Simulation summary

Be5Pt in F-43m, applied [001]–[110] shear of +2.25% | r2SCAN | strain energy: 2.364 meV atom⁻¹ | shearing stress: 3.813 GPa
Sb2Se2Te in R-3m, uniaxial [0001] strain of -2% | PET-OMat-S+D3(BJ) (machine-learned potential) | strain energy: 0.789 meV atom⁻¹ | longitudinal stress in uniaxial tension (+) or compression (−): -0.439 GPa
rubidium hexachlorozirconate in R-3, biaxial ε∥ = +2.4%, (11-20) plane | rVV10 | strain energy: 3.349 meV atom⁻¹ | average of the two in-plane principal stresses (tension taken as positive): 0.757 GPa
rock-salt lead telluride in Fm-3m, uniaxial [111] strain of +3.6% | r²SCAN+rVV10 | strain energy: 5.635 meV atom⁻¹ | longitudinal stress in uniaxial tension (+) or compression (−): 1.518 GPa
wurtzite CdSe in P63mc, -1% biaxial strain in the (10-10) plane | Stillinger-Weber (force field) | strain energy: 1.894 meV atom⁻¹ | average of the two in-plane principal stresses (tension taken as positive): -1.109 GPa
orthorhombic bismuth sulfide, under uniaxial strain of -2.4% in the [001] direction, other dimensions fixed | PET-OMat-S+D3(BJ) (machine-learned potential) | strain energy: 3.326 meV atom⁻¹ | longitudinal stress in uniaxial tension (+) or compression (−): -1.893 GPa
In6P3AsSb2 in P3m1, uniaxial [1-100] strain of -0.5% | PBEsol | strain energy: 0.082 meV atom⁻¹ | longitudinal stress in uniaxial tension (+) or compression (−): -0.258 GPa
strontium peroxide in C2/c, biaxial ε∥ = -0.75%, (001) plane | r2SCAN | strain energy: 0.884 meV atom⁻¹ | average of the two in-plane principal stresses (tension taken as positive): -1.046 GPa
ordered In0.2Al0.8P0.8Sb0.2 in R3m, uniaxial [11-20] strain of -3% | PBEsol | strain energy: 6.578 meV atom⁻¹ | longitudinal stress in uniaxial tension (+) or compression (−): -2.896 GPa
B-type yttrium oxide, uniaxial [100] strain of +1.5% | r2SCAN | strain energy: 1.295 meV atom⁻¹ | longitudinal stress in uniaxial tension (+) or compression (−): 2.025 GPa
AgBiOSe in P4/nmm, biaxial ε∥ = +3%, (110) plane | SevenNet-l3i5+D3(BJ) (machine-learned potential) | strain energy: 13.03 meV atom⁻¹ | average of the two in-plane principal stresses (tension taken as positive): 3.630 GPa
Ba3Lu4O9 in R3, biaxial ε∥ = +2.4%, (10-10) plane | PBEsol (remark: doubtful: two programs disagree under PBEsol) | strain energy: 12.11 meV atom⁻¹
AlBN2 in Pmn2_1, biaxial ε∥ = -1%, (001) plane | PET-MAD-S 1.6+D3(BJ) (machine-learned potential) | strain energy: 3.034 meV atom⁻¹ | average of the two in-plane principal stresses (tension taken as positive): -6.229 GPa
CaCdAl8O14 in C2, uniaxial [010] strain of +0.75% | PBEsol | strain energy: 0.309 meV atom⁻¹ | longitudinal stress in uniaxial tension (+) or compression (−): 1.110 GPa
ordered Sr0.5Ca0.5HfN2 in P4mm, (001)-plane biaxial strain: +1.6%, cell clamped out of plane | PBEsol | strain energy: 7.120 meV atom⁻¹ | average of the two in-plane principal stresses (tension taken as positive): 4.336 GPa
CaMg2Ag2 in I4/mmm, (100)-plane biaxial strain: +2%, cell clamped out of plane | PET-OMat-S (machine-learned potential) | strain energy: 5.191 meV atom⁻¹ | average of the two in-plane principal stresses (tension taken as positive): 1.661 GPa
ordered Hg0.25Zn0.75Se0.5Te0.5 in R3m, uniaxial [1-100] strain of +1% | PBEsol+D3 | strain energy: 0.311 meV atom⁻¹ | longitudinal stress in uniaxial tension (+) or compression (−): 0.444 GPa
Pt6CdAg3 in Pm, biaxial ε∥ = +2.25%, (010) plane | PET-OMAD-S (machine-learned potential) | strain energy: 15.06 meV atom⁻¹ | average of the two in-plane principal stresses (tension taken as positive): 6.798 GPa
Mg3BN3 in P63/mmc, -1% biaxial strain in the (0001) plane | PET-OMat-S (machine-learned potential) | strain energy: 1.669 meV atom⁻¹ | average of the two in-plane principal stresses (tension taken as positive): -2.147 GPa
hexagonal diamond Si in P63/mmc, -1% uniaxial strain along [0001] | r2SCAN | strain energy: 1.390 meV atom⁻¹ | longitudinal stress in uniaxial tension (+) or compression (−): -2.224 GPa
barium germanate in R-3, biaxial ε∥ = -0.5%, (11-20) plane | PET-MAD-S 1.6 (machine-learned potential) | strain energy: 0.373 meV atom⁻¹ | average of the two in-plane principal stresses (tension taken as positive): -0.893 GPa
W2SO5 in P4mm, biaxial ε∥ = +1.5%, (110) plane | PBEsol (remark: doubtful: it relaxed to a cell whose proportions differ from the given one's by over 8%) | strain energy: 4.922 meV atom⁻¹ | average of the two in-plane principal stresses (tension taken as positive): 2.851 GPa
CuHg2GaTe3S in Cm, (001)-plane biaxial strain: +3.6%, cell clamped out of plane | PET-OMAD-S+D3(BJ) (machine-learned potential) | strain energy: 22.83 meV atom⁻¹ | average of the two in-plane principal stresses (tension taken as positive): 3.469 GPa
D022 TaPd3, biaxial ε∥ = +3%, (001) plane | EAM (force field) | strain energy: 9.157 meV atom⁻¹ | average of the two in-plane principal stresses (tension taken as positive): 2.039 GPa
Li3H3I2ClBr3 in Cm, (001)-plane biaxial strain: +1%, cell clamped out of plane | PBEsol | strain energy: 0.409 meV atom⁻¹ | average of the two in-plane principal stresses (tension taken as positive): 0.260 GPa
BeCu2SiS4 in I-42m, biaxial ε∥ = +2%, (100) plane | r2SCAN | strain energy: 5.016 meV atom⁻¹ | average of the two in-plane principal stresses (tension taken as positive): 2.373 GPa
Ba2CaZn3O3S3 in R3, -3% biaxial strain in the (0001) plane | PBEsol | strain energy: 14.81 meV atom⁻¹ | average of the two in-plane principal stresses (tension taken as positive): -4.193 GPa
SnZn4Se5 in Imm2, biaxial ε∥ = +1%, (001) plane | PBEsol | strain energy: 0.756 meV atom⁻¹ | average of the two in-plane principal stresses (tension taken as positive): 0.488 GPa
Bi2S2Te in C2/m, uniaxial [100] strain of +1.5% | PET-OMat-S+D3(BJ) (machine-learned potential) | strain energy: 0.819 meV atom⁻¹ | longitudinal stress in uniaxial tension (+) or compression (−): 0.636 GPa
InGaZnO4 in R3m, -1% biaxial strain in the (0001) plane | r2SCAN | strain energy: 2.304 meV atom⁻¹ | average of the two in-plane principal stresses (tension taken as positive): -3.038 GPa
AlB3N4 in P-4m2, +3.6% biaxial strain in the (001) plane, other dimensions held | PBEsol | strain energy: 39.68 meV atom⁻¹ | average of the two in-plane principal stresses (tension taken as positive): 23.91 GPa
K2Li2SeTe in P4mm, +2.4% uniaxial strain along [110] | PBEsol | strain energy: 1.718 meV atom⁻¹ | longitudinal stress in uniaxial tension (+) or compression (−): 0.896 GPa